DFT results

orthorhombic Gd7Ni2Te2(011) slab [Imm2] | r2SCAN (remark: on the first side of (011), next to Gd and Ni) | energy of H2's fragments side by side in r2SCAN -1.35 eV
monoclinic LaY3Sc4O12 [Pm] | r2SCAN | magnetic moment 0.00 μB/atom